{"compound": "Zr2NiSi2", "space_group": "P4/mbm", "method": "mBEEF", "formation energy [eV atom⁻¹]": -0.8}